Calculations on Caᵢ migration in Ca₂Bi₂O₇ (Imma) (ion charge: 2, path: the easiest) with HSE06 on a learned potential's paths yield a diffusion energy barrier of 0.54 eV.